Calculated properties

Task: estimate the r2SCAN+rVV10 result for NaAs<sub>4</sub>O<sub>6</sub>Br [Pnma].
Answer: hole mass (along b) 1.0 m_e, hole mass (along c) 1.9 m_e and hole mass (along a) 5.9 m_e

Q: What does hybrid DFT (HSE06) give for Cd<sub>2</sub>Rb<sub>2</sub>Te<sub>2</sub>Se [C2/m]?
A: The calculated least direct gap is 2.22 eV, the calculated band gap with spin-orbit coupling is 2.04 eV and the calculated least direct gap with spin-orbit coupling is 2.04 eV.

Q: What does DFT (r2SCAN) give for Ti6Rh5Au [Immm]?
A: The resistivity times mean free path along worst axis is 13.5 ×10⁻¹⁶ Ω m².

Task: estimate the DFT (r2SCAN) result for Pt<sub>2</sub>LaGeSi [P4/nmm].
Answer: interband ε2 (3 eV) 8.0 and interband ε2 (5 eV) 8.3